A neutral Pt-on-Rh antisite in Mo2RhPt (P4/mmm) (32-atom cell, from the pure elements) was studied in rev-vdW-DF2 (remark: doubtful: it includes the strain energy of another functional's geometry), where its defect formation energy equals -0.1 eV.